Computed values

Compound, System, Functional, Remark, ¹⁷O QCC (C_Q) [MHz]
a-InGaZnO4 (cooling rate 3 K/ps), "O atom (bonded to 3 In; 2.21 Å from the defect) at interstitial H (charge +1; as a hydroxyl; nearest metals Zn at 2.4 Å, In at 2.6 Å, In at 2.7 Å, In at 2.8 Å and In at 2.8 Å)", LAK on r2SCAN geometries, such values missed their lab check; a learned potential made the glass, 3.96